DFT results

| Formula | Space group | System | Functional | Remark | Result |
|---|---|---|---|---|---|
| CdMn2O3 | C2/m | ferromagnetic (010) planes stacked antiferromagnetically | LDA | doubtful | density of states within about 0.4 eV of the Fermi level 0.166 states/eV per atom |
| K3W4O12 | Im-3m | at p = 12 GPa | r2SCAN | doubtful | density of states within about 0.4 eV of the Fermi level 0.165 states/eV per atom |
| RuIr2NbO8 | Cmm2 | +1.6% strain applied along the [001] axis | LDA | - | density of states within about 0.4 eV of the Fermi level 0.460 states/eV per atom; largest spin moment on one atom 0.000 μB |
| Pd4GeSi | P-6 | - | LAK | - | density of states within about 0.4 eV of the Fermi level 0.198 states/eV per atom |
| Y5Ni2Bi | I4/mcm | biaxially strained by -2.4% in the (001) plane | PBEsol | doubtful: the average over energy may be far from the value at the Fermi level itself, and can even change the other way | density of states within about 0.4 eV of the Fermi level 1.025 states/eV per atom |
| ReSO6 | I4/mmm | at 7.5 GPa | r2SCAN+rVV10 | - | density of states within about 0.4 eV of the Fermi level 0.272 states/eV per atom |
| Ni5AuZn6 | Pmmm | biaxially strained by +2% in the (100) plane | PBEsol | - | density of states within about 0.4 eV of the Fermi level 0.372 states/eV per atom; energy relative to the unstrained cell 3.573 meV/atom; mean in-plane stress, positive in tension 2.156 GPa |
| Pd3Rh3SbBi5 | Cm | +2.4% [010] uniaxial strain, lateral dimensions fixed | PBE | - | density of states within about 0.4 eV of the Fermi level 0.602 states/eV per atom; energy relative to the unstrained cell 5.004 meV/atom; uniaxial stress, positive in tension 3.087 GPa |
| Hf2SSe2Te | P3m1 | ordering with P3m1 symmetry, 30% of pairs unlike | PBEsol | - | density of states within about 0.4 eV of the Fermi level 0.188 states/eV per atom |
| NbCo6Ge4Si2 | P-6m2 | - | AM05 | - | density of states within about 0.4 eV of the Fermi level 0.747 states/eV per atom |
| VO2 | I41/a | in the NbO2 lattice | PBE | - | density of states within about 0.4 eV of the Fermi level 0.552 states/eV per atom; spin polarisation near the Fermi level 97.72 %; largest spin moment on one atom 1.085 μB |
| Fe3Co2Ni7 | Pmm2 | biaxially strained by +3.6% in the (001) plane | MS2 | - | density of states within about 0.4 eV of the Fermi level 0.553 states/eV per atom; spin polarisation near the Fermi level -44.21 %; largest spin moment on one atom 3.025 μB |